crystal & symmetry & theory & remark & result \\
\hline
monoclinic AmK$_{2}$O$_{3}$ & C2/m, No. 12 & DFT (r2SCAN) & - & atomisation energy per atom 4.42 eV per atom; density 5.98 g/cm^3 \\
orthorhombic PtPdTa & Ama2, No. 40 & DFT (r2SCAN) & - & electric field gradient (EFG) V$_{zz}$ at tantalum nuclei -4.84 ×10²¹ V/m²; Ta quadrupolar coupling magnitude 371 MHz; highest zero-field quadrupole resonance frequency of the Ta nuclei 79.5 MHz \\
4H-SiC with an amorphous Sr$_{0.7}$Al$_{0.3}$O$_{1.15}$ overlayer & - & DFT (r2SCAN) & a learned potential made the glass & gate dielectric density 4.021 g/cm^3; relative permittivity of the insulating film at optical frequencies 3.022 \\
LaPtAuSn2 & P21/m & DFT (r2SCAN) & - & electric field gradient (EFG) V$_{zz}$ at platinum nuclei -3.54 ×10²¹ V/m²; asymmetry parameter of the electric field gradient at Pt 0.25 \\